Simulation summary

Lu2MgSe4 (Fd-3m)
functional: r2SCAN+rVV10
average on-site IFC (Lu): 132 N/m
average on-site IFC (Mg): 85 N/m
average on-site IFC (Se): 109 N/m

orthorhombic BaP10 (#36)
functional: r2SCAN meta-GGA
average on-site IFC (Ba): 39 N/m
average on-site IFC (P): 188 N/m

perovskite LuGaO3 (#62)
functional: r2SCAN meta-GGA
average on-site IFC (Lu): 245 N/m
average on-site IFC (Ga): 280 N/m
average on-site IFC (O): 204 N/m

monoclinic RuO(SO4) (#15)
functional: r2SCAN meta-GGA
average on-site IFC (Ru): 515 N/m
average on-site IFC (S): 1130 N/m
average on-site IFC (O): 349 N/m

MgCu2-type ZrZn2
functional: r2SCAN meta-GGA
average on-site IFC (Zr): 120 N/m
average on-site IFC (Zn): 97 N/m

Y2MnTe4 (Fd-3m)
functional: r2SCAN+rVV10
average on-site IFC (Y): 103 N/m
average on-site IFC (Mn): 78 N/m
average on-site IFC (Te): 86 N/m

Cu2CdSnTe2Se2 (Fmm2)
functional: r2SCAN+rVV10
average on-site IFC (Cu): 62 N/m
average on-site IFC (Cd): 79 N/m
average on-site IFC (Sn): 156 N/m
average on-site IFC (Te): 126 N/m
average on-site IFC (Se): 115 N/m

monoclinic sodium iron double molybdate (NaFeMo2O8) (#15)
functional: r2SCAN+U
average on-site IFC (Na): 37 N/m
average on-site IFC (Fe): 231 N/m
average on-site IFC (Mo): 956 N/m
average on-site IFC (O): 260 N/m

monoclinic ScGaO3 (#15)
functional: r2SCAN meta-GGA
average on-site IFC (Sc): 256 N/m
average on-site IFC (Ga): 357 N/m
average on-site IFC (O): 230 N/m

monoclinic palladium selenite (PdSeO3) (#12)
functional: r2SCAN+rVV10
average on-site IFC (Pd): 332 N/m
average on-site IFC (Se): 496 N/m
average on-site IFC (O): 248 N/m

antifluorite rubidium selenide (#225)
functional: r2SCAN+rVV10
average on-site IFC (Rb): 28 N/m
average on-site IFC (Se): 43 N/m

SrCa2As2 (P-3m1)
functional: r2SCAN+rVV10
average on-site IFC (Sr): 56 N/m
average on-site IFC (Ca): 85 N/m
average on-site IFC (As): 86 N/m

trigonal ordered Mg0.5Hg0.5Se (#156)
functional: r2SCAN+rVV10
average on-site IFC (Mg): 93 N/m
average on-site IFC (Hg): 72 N/m
average on-site IFC (Se): 109 N/m

tetragonal ordered Hf0.5Zr0.5O2 (#88)
functional: r2SCAN meta-GGA
average on-site IFC (Hf): 335 N/m
average on-site IFC (Zr): 327 N/m
average on-site IFC (O): 224 N/m

orthorhombic BaZn2Sb2 (#62)
functional: r2SCAN+rVV10
average on-site IFC (Ba): 48 N/m
average on-site IFC (Zn): 73 N/m
average on-site IFC (Sb): 109 N/m

triclinic BiVO(PO4) (#2)
functional: r2SCAN+U
average on-site IFC (Bi): 216 N/m
average on-site IFC (V): 220 N/m
average on-site IFC (P): 962 N/m
average on-site IFC (O): 294 N/m

triclinic ScCrV2O6 (#1)
functional: r2SCAN+U
average on-site IFC (Sc): 251 N/m
average on-site IFC (Cr): 325 N/m
average on-site IFC (V): 293 N/m
average on-site IFC (O): 212 N/m

Sr5Ge2N6 (C2/c)
functional: r2SCAN meta-GGA
average on-site IFC (Sr): 108 N/m
average on-site IFC (Ge): 397 N/m
average on-site IFC (N): 179 N/m

monoclinic zinc diarsenide (ZnAs2) (#14)
functional: r2SCAN meta-GGA
average on-site IFC (Zn): 104 N/m
average on-site IFC (As): 171 N/m

rhombohedral CaTi(BO3)2 (#148)
functional: r2SCAN meta-GGA
average on-site IFC (Ca): 110 N/m
average on-site IFC (Ti): 351 N/m
average on-site IFC (B): 603 N/m
average on-site IFC (O): 327 N/m

rhombohedral KDyS2 (#166)
functional: r2SCAN+rVV10
average on-site IFC (K): 43 N/m
average on-site IFC (Dy): 140 N/m
average on-site IFC (S): 101 N/m

trigonal BaCa2Sb2 (#164)
functional: r2SCAN+rVV10
average on-site IFC (Ba): 48 N/m
average on-site IFC (Ca): 68 N/m
average on-site IFC (Sb): 74 N/m

monoclinic NiV(PO4)2 (#11)
functional: r2SCAN+U
average on-site IFC (Ni): 191 N/m
average on-site IFC (V): 403 N/m
average on-site IFC (P): 966 N/m
average on-site IFC (O): 352 N/m

tetragonal LaBiCu2O2S2 (#99)
functional: r2SCAN meta-GGA
average on-site IFC (La): 178 N/m
average on-site IFC (Bi): 159 N/m
average on-site IFC (Cu): 37 N/m
average on-site IFC (O): 140 N/m
average on-site IFC (S): 97 N/m

orthorhombic BaMgSnSb2 (#36)
functional: r2SCAN+rVV10
average on-site IFC (Ba): 51 N/m
average on-site IFC (Mg): 64 N/m
average on-site IFC (Sn): 56 N/m
average on-site IFC (Sb): 76 N/m

BeSnAsP (Cc)
functional: r2SCAN meta-GGA
average on-site IFC (Be): 123 N/m
average on-site IFC (Sn): 188 N/m
average on-site IFC (As): 167 N/m
average on-site IFC (P): 178 N/m

AgMgInSe3 (Cm)
functional: r2SCAN+rVV10
average on-site IFC (Ag): 49 N/m
average on-site IFC (Mg): 98 N/m
average on-site IFC (In): 140 N/m
average on-site IFC (Se): 119 N/m

orthorhombic Sc3CuO (#63)
functional: r2SCAN meta-GGA
average on-site IFC (Sc): 125 N/m
average on-site IFC (Cu): 73 N/m
average on-site IFC (O): 112 N/m

Ba2FeO3F (P4/nmm)
functional: r2SCAN+U
average on-site IFC (Ba): 118 N/m
average on-site IFC (Fe): 250 N/m
average on-site IFC (O): 137 N/m
average on-site IFC (F): 36 N/m

Sc3Hf5N8 (R-3m)
functional: r2SCAN meta-GGA
average on-site IFC (Sc): 202 N/m
average on-site IFC (Hf): 251 N/m
average on-site IFC (N): 208 N/m

BaMn(AsO4)2 (C2/m)
functional: r2SCAN+U
average on-site IFC (Ba): 76 N/m
average on-site IFC (Mn): 475 N/m
average on-site IFC (As): 746 N/m
average on-site IFC (O): 269 N/m

monoclinic Sr6Te5Se (#12)
functional: r2SCAN+rVV10
average on-site IFC (Sr): 65 N/m
average on-site IFC (Te): 70 N/m
average on-site IFC (Se): 58 N/m